Simulation summary

We ran DD-PBE0 on HSE06 geometries on the As–Se complex (AsSi–SeSi) in c-silicon (charge 0, spin 1/2, about C3v symmetry, nucleus: Si with 4 Si at 2.36 Å, 5.81 Å from the atom with the most spin, mean of 6 alike) (remark: probably depends on the cell's size; the isotropic part lacks core polarization) and found that its isotropic ²⁹Si hyperfine parameter A_iso is -19.7 MHz and its anisotropic ²⁹Si hyperfine constant b (A∥ = a + 2b) is -0.46 MHz.
We ran DD-PBE0 on HSE06 geometries on the B–N complex (BC–NC) in 3C-silicon carbide (3C polytype, charge +1, spin 1/2, about Cs symmetry, nucleus: Si with 4 C at 1.88 to 1.90 Å, 4.76 Å from the atom with the most spin, mean of 2 alike) (remark: the isotropic part lacks core polarization) and found that its isotropic ²⁹Si hyperfine parameter A_iso is -1.41 MHz and its anisotropic ²⁹Si hyperfine constant b (A∥ = a + 2b) is -2.79 MHz.
When the Mg–Cu complex (Mg_Si–Cu_i) in quartz (silica) (#154) (charge +2, spin 3/2, about C1 symmetry, nucleus: Si with 4 O at 1.59 to 1.68 Å, 1.68 Å from the atom with the most spin) is calculated with DD-PBE0 on HSE06 geometries (remark: the isotropic part lacks core polarization), the isotropic ²⁹Si hyperfine parameter A_iso is 11.4 MHz and the anisotropic ²⁹Si hyperfine constant b (A∥ = a + 2b) is 0.29 MHz.
When substitutional Co on the Hf site (CoHf) in hafnium silicate (#141) (charge -3, spin 1, about C2v symmetry, nucleus: Si with 4 O at 1.59 to 1.64 Å, 3.77 Å from the atom with the most spin, mean of 2 alike) is calculated with PBEsol on HSE06 geometries (remark: the isotropic part lacks core polarization), the isotropic ²⁹Si hyperfine parameter A_iso is -1.44 MHz and the anisotropic ²⁹Si hyperfine constant b (A∥ = a + 2b) is -0.37 MHz.